Computed values

When one Ne atom in amorphous Ta2O5 (at one cell's bottleneck, in a ring of 5 Ta and 5 O atoms, centred 1.82 Å from the nearest atom of the undisturbed glass, closest contact Ne to O 2.48 Å) is calculated with r2SCAN+rVV10 (remark: a learned potential made the glass; the top is approximate, as no saddle converged), the hop length is 5.5 Å, the largest net host-atom displacement for the hop across the barrier is 0.1 Å, the hopping barrier for that one jump from its shallower minimum, using coarser settings is 0.43 eV and the migration energy Em for that individual jump from its deeper side, computed with coarser settings is 0.55 eV. We ran r2SCAN+rVV10 on one H2 molecule in amorphous La2Si2O7 (at one cell's bottleneck, in a ring of 2 La, 4 Si and 6 O atoms, centred 1.79 Å from the nearest atom of the undisturbed glass, closest contact H to O 2.05 Å) (remark: a learned potential made the glass; bonds of the glass change) and found that its hop length is 2.5 Å, its largest net host-atom displacement for the hop across the barrier is 0.7 Å, its hopping barrier for that one jump from its shallower minimum, using coarser settings is 0.16 eV and its migration energy Em for that individual jump from its deeper side, computed with coarser settings is 0.41 eV.